Simulation summary

Formula & Case & Theory & Average distance between the defect B atom and 3 neighboring C atoms [angstrom] & Average distance between the defect O atom and 3 neighboring Si atoms [angstrom] \\
\hline
4H-silicon carbide & boron–oxygen complex (B$_{\mathrm{Si}}$–O$_{\mathrm{C}}$), 4H polytype, charge state +1, point group Cs & RPBE at r2SCAN's lattice & 1.631 & 1.858 \\